DFT results

We ran DFT-LDA on trigonal KCoAu3C6N6 (P312, #149) (remark: doubtful: the run may have ended in a false, metastable or unconverged electronic or spin state) and found that its DOS near EF (about ±0.4 eV) is 0.166 states/eV per atom, its DOS spin polarization near EF is 98.56 % and its maximum spin magnetic moment on a single atom is 0.835 μB.
We ran vdW-DF2 on cubic titanium disulphide (TiS2) (Pa-3, #205) and found that its DOS near EF (about ±0.4 eV) is 0.856 states/eV per atom, its GH is 41.15 GPa, its Young's modulus E in the Hill approximation is 107.4 GPa, its energy relative to the 1T phase is 283.6 meV/atom, its ν_VRH is 0.305 and its polycrystalline longitudinal sound velocity is 6.775 km/s.